Computed values

formula & symmetry & case & theory & remark & result \\
\hline
Tl11CuPa4F32 & Cm & (112) surface & r2SCAN & may be polar & surface energy 0.17 J m⁻² \\
BiTe₃ & Cmcm & - & r2SCAN+D4 & - & crystal density 7.81 g/cc; decomposition energy (negative if stable) 139 meV/atom; N(E_F) 0.36 per eV per atom \\
B₅O₆Cl₃ & R3̄c & - & HSE06 & - & computed E_g^dir 6.29 eV; crystal density 1.72 g/cc; decomposition energy (negative if stable) 25 meV/atom \\
MgCN2 & R-3m & - & r2SCAN & - & net spin moment 0.00 Bohr magnetons per atom \\